Formula & Case & Theory & Remark & Result \\
\hline
clean Ru(0001) surface & reaction Ru(EtCp)2 → C14H17Ru* + H* (by C-H scission; Ru(EtCp)2 = bis(ethylcyclopentadienyl)ruthenium) at a full inhibitor layer of diethyl sulfide (bound by Et2S → C2H5S* + C2H5*; 2.5 per nm²), less one molecule per cell,, cell footprint 1.57 nm² & optB88-vdW//r2SCAN+rVV10 & not checked against measurements; the inhibitors move aside, over an unknown barrier & reaction energy (from the separated reactants to the adsorbed products) -0.62 eV \\
the reaction CNH* → NH* + C* on Rh(111) precovered with 4.0 C per nm² & 1.01 nm² cell & rev-vdW-DF2 & not checked against measurements; the layer rearranges into a higher form than its reference, and a lower one may exist & reaction energy (each species adsorbed separately) 0.35 eV \\
1,3-cyclohexadiene dissociation (C6H8* → cyclo-CH₂CHCHCHCHCH* + H*) on Co(0001) & chd: 1,3-cyclohexadiene & rev-vdW-DF2 & not checked against measurements & reaction energy (each species adsorbed separately) -0.52 eV \\
elementary step BHF* + * → BF* + H* on Mo(110) & - & r2SCAN+rVV10//rev-vdW-DF2 & not checked against measurements & reaction energy (each species adsorbed separately) -0.29 eV \\
amorphous SiO2 with one OH group to six Si (modelled as Si36O75H6) & reaction Si-OH + H2O → Si-OH + H2O of one molecule with one Si-OH bond, lowest found in a search over such bonds & r2SCAN on r2SCAN+rVV10 geometries & the same calculation in r2SCAN+rVV10 missed its lab check on reaction energies; the glass is a bond-switching model; an exchange, so it measures only a rearrangement of the glass & reaction energy (from the free gas and the empty glass, with the by-product removed to the gas, negative if favourable) -0.06 eV \\
Al(CH₃)₂Cl(ads) → Al(CH₃)₂(ads) + Cl(ads) on θ-CuAl₂(001) (Al termination, N precoverage 10.9 nm⁻²) & 1.46 nm² of surface per periodic cell & rev-vdW-DF2 & this method puts whole depositions too far uphill; the surface itself rearranges; may include a further rebuilding of the surface & reaction energy (each species adsorbed separately) 0.74 eV \\
SiI₃N(C(CH₃)(NCH(CH₃)₂))(CH(CH₃)₂)* → iPr-amd* + SiI₃* on the Ni/Si-terminated NiSi(111) surface & iPr-amd: N,N'-diisopropylacetamidinate & optB88-vdW//rev-vdW-DF2 & not checked against measurements; a lower, chelated state may have been missed & reaction energy (each species adsorbed separately) -2.42 eV \\
hydroxylated α-cristobalite SiO₂(101) (4.9 OH/nm², single silanols) & etch step (*O)3Sn(OH) + HF(g) + H2O(g) → (*O)3SnF + H2O(g) + H2O(g) (HF replacing OH, with H2O as the proton's relay; Sn in place of the reacting Si atom), computational cell spanning 1.63 nm² in the surface plane & rev-vdW-DF2//r2SCAN+rVV10 & not checked against measurements & reaction energy (from the separated reactants to the separated products) -0.07 eV; reaction energy (from the separated reactants to the adsorbed products, before desorption) -1.36 eV; desorption energy of both gaseous products 1.29 eV \\
reaction Ti(N(CH3)2)(NH)* → Ti(N(CH3)2)N* + H* on N/Ti-terminated TiN(100) & - & r2SCAN+rVV10//rev-vdW-DF2 & this method puts whole depositions too far uphill & reaction energy (each species adsorbed separately) 0.74 eV \\
CH₃NCH(ads) → CH₂NCH(ads) + H(ads) on Si-terminated CoSi₂(111) & - & rev-vdW-DF2 & not checked against measurements & reaction energy (each species adsorbed separately) 0.69 eV \\
reaction Ti(N(CH3)2)3(Cp)* → Ti(N(CH3)2)2(Cp)* + N(CH3)2* on Si-terminated C54-TiSi2(111) & - & RPBE//rev-vdW-DF2 & this method puts whole depositions too far uphill & reaction energy (each species adsorbed separately) -0.27 eV \\
amorphous RuO₂ film on Ru(0001) bearing 3.8 OH/nm² (model of the native oxide on Ru) & reaction O-H* + TiCl4 → O-TiCl3* + HCl, cell footprint 1.57 nm² & optB88-vdW//r2SCAN+rVV10 & not checked against measurements; a structure isn't fully relaxed; its electronic state is in doubt; one patch of a glass that a learned potential made; other bonds change too & reaction energy (from the separated reactants to the adsorbed products) -0.89 eV; reaction energy (from the separated reactants to the separated products) -0.51 eV \\
a-Al₂O₃ with a surface OH coverage of 7.2 per nm² & reaction OH* + PhCOOH → C7H5O2* + H2O (PhCOOH = benzoic acid), cell footprint 1.11 nm² & r2SCAN+rVV10 & not checked against measurements; one patch of a glass that a learned potential made; the slab has a lower form & reaction energy (from the separated reactants to the adsorbed products) -1.27 eV \\
unpassivated (100) surface of silicon with p(2×2)-ordered asymmetric dimers & etch step F2(g) → 2 F (each on 1 Si) (F2 breaking its F-F bond), computational cell spanning 1.18 nm² in the surface plane & r2SCAN+rVV10 & not checked against measurements & reaction energy (from the separated reactants to the product) -9.66 eV \\
surface reaction Mo(CO)₂_ads → Mo(CO)_ads + CO_ads on Mo₃Si(110), Si termination & - & RPBE//rev-vdW-DF2 & this method puts whole depositions too far uphill & reaction energy (each species adsorbed separately) 0.12 eV \\
a-HfO₂ with a surface OH coverage of 6.7 per nm² & reaction Ru(chd)(CO)3 → Ru(chd)(CO)2* + CO (Ru(chd)(CO)3 = tricarbonyl(1,3-cyclohexadiene)ruthenium), cell footprint 1.19 nm² & HSE06-D3(BJ)//r2SCAN+rVV10 & not checked against measurements; one patch of a glass that a learned potential made & reaction energy (from the separated reactants to the adsorbed products) 0.07 eV; reaction energy (from the separated reactants to the separated products) 0.12 eV; desorption energy of the gaseous product 0.06 eV \\
amorphous phosphosilicate with a 1:8 phosphorus-to-silicon atom ratio (represented by Si₃₂P₄O₇₄) & reaction P-O + NH3 → P-NH2 + H-O of one molecule with one P-O bond, at a single typical bond 1.55 Å long, where the attacked phosphorus has 4 P–O bonds and the leaving oxygen has 1 O–P and 1 O–Si bonds 147° apart & r2SCAN+rVV10 & this method missed its lab check on reaction energies; the glass is a bond-switching model & reaction energy (from the free gas and the empty glass, negative if favourable) 0.53 eV \\
amorphous-phase Si₂N₂O & reaction Si-N + HF → Si-F + H-N of one molecule with one Si-N bond, single site selected for a low product, r(Si–N) = 1.76 Å, 2 O + 2 N on the attacked Si, 3 Si on the leaving N, angles to the bond 116°/130° & rev-vdW-DF2 on r2SCAN+rVV10 geometries & the same calculation in r2SCAN+rVV10 missed its lab check on reaction energies; a learned potential made the glass; the molecule splits at another bond first; the attacked bond doesn't fully break & reaction energy (from the free gas and the empty glass, negative if favourable) -1.26 eV \\
elementary step BHCl* + * → BCl* + H* on Cu(111) & - & rev-vdW-DF2 & not checked against measurements & reaction energy (each species adsorbed separately) -0.04 eV \\
W(110) with its terrace covered by 3.5 F per nm² & etch step *WF2 + *F → WF3(g) (the W is an adatom, and takes F from the terrace), simulation cell with a 1.13 nm² cross-section parallel to the surface & rev-vdW-DF2//r2SCAN+rVV10 & not checked against measurements; the open-shell product is less sure & reaction energy (to the separated products) 5.50 eV; desorption energy of the gaseous product 4.60 eV; desorption energy of the gaseous product (from its lowest adsorbed form found) 5.40 eV \\
reaction Co(tmeda)(CH3)Cl* → Co(tmeda)Cl* + CH3* on Al/Co-terminated CoAl(110) & tmeda: tetramethylethylenediamine & optB88-vdW//rev-vdW-DF2 & this method puts whole depositions too far uphill & reaction energy (each species adsorbed separately) -0.87 eV \\
elementary step Ti(C₂H₅)I₃* → TiI₃* + C₂H₅* on Al-terminated γ-phase TiAl(110) & - & RPBE//rev-vdW-DF2 & this method puts whole depositions too far uphill & reaction energy (each species adsorbed separately) -0.15 eV \\
the reaction CH3CH2CH3* → CH3CH2CH2* + H* on Si-terminated tetragonal WSi2(112) & - & RPBE//rev-vdW-DF2 & not checked against measurements & reaction energy (each species adsorbed separately) -0.69 eV \\
a-Si₃N₄ with 4.3 NH₂/nm² and 4.3 NH/nm² & etch step (*N)3Si(NH2) + HF(g) → (*N)2SiF(NH2) + *NH (HF breaking the Si-N back bond), Si center with Si-N distances of 1.72, 1.75, 1.77 and 1.77 Å before reaction, 1.77 Å bond cleaved, 1.16 nm² simulation cell & rev-vdW-DF2//r2SCAN+rVV10 & not checked against measurements; its edge-sharing tetrahedra may be unusually reactive; one patch of a glass that a learned potential made; one site of one small amorphous model; the surface is metastable, as it has a lower form & reaction energy (from the separated reactants to the product) -1.04 eV \\